compound; symmetry; functional; remark; heat of formation [eV per atom]
monoclinic Pd₄SiGe₃; Pm, monoclinic; PBEsol; -; -0.53
hexagonal MnRh₃B₂C₂; P6̄m2, hexagonal; PW91; doubtful: it includes the strain energy of another functional's geometry; 0.10